Simulation summary

The (10-10) surface of Ga$_3$NiSn$_2$Y$_3$ (P-62m) (18.7 Å film) was studied in SevenNet-0 (machine-learned potential), where its E$_{surf}$ equals 0.82 J m⁻². Within mBEEF, an Ag-for-Au substitution in AuCaLaZn (F-43m) (1 in 8) (remark: doubtful: it includes the strain energy of another functional's geometry) is found to have an energy of substitution of 1.18 eV. A (101) film of tantalum diarsenide (TaAs$_2$) (about 10 Å thick, with Si for the outermost As) was studied in PBEsol, where its work function Φ equals 4.87 eV. Within MS-B86bl, the (11-20) surface of Na3SmBr6 (R-3) (3.7 Å film) is found to have a net magnetic moment μ of 0.50 μB/atom. As measured, TiAl3 (I4/mmm) has a formation enthalpy of -34 kcal/mol. Within r2SCAN+rVV10, L12 TiAl3 (Pm-3m) (remark: doubtful: it includes the strain energy of another functional's geometry) is found to have a ΔH$_f$ of -0.42 eV atom⁻¹. A Mo-for-Nb substitution (site 3 of 4) in ordered Ta$_{0.375}$Nb$_{0.625}$P (Amm2) (1 in 10) was studied in N12, where its energy of substitution equals 0.68 eV. Within r2SCAN, neutral Ar in an interstitial position in B1 lead selenide (32-atom cell) is found to have a max. displacement of host atoms of 0.368 Å. Ba3Pd2Zn4 (C2/m) was studied in LDA, where its ΔH$_f$ equals -0.33 eV atom⁻¹. Within r2SCAN, the (111) surface of Y2Ni6B (Fm-3m) (17.8 Å film) is found to have an average nearest-neighbour interatomic distance of 2.166 Å, a geometric slab thickness excluding atomic radii of 16.21 Å and a min. internuclear distance of 1.970 Å. Within PBEsol, Nb substituting for V in Y2VO5 (C2/c) (1 in 4) is found to have an energy of substitution of 0.25 eV. CuNiSi$_2$Zr (I-4m2) was studied in r2SCAN+rVV10, where its ΔH$_f$ equals -0.72 eV atom⁻¹. Within r2SCAN, a S-for-P substitution in Na$_3$P$_2$SbSr$_3$ (P31m) (1 in 6) is found to have a cell parameter a of 7.777 Å, a c of 4.684 Å, an average distance from the impurity site to the 9 nearest atoms of 3.216 Å and an atomic volume change ΔΩ/Ω$_0$ of -0.265 %.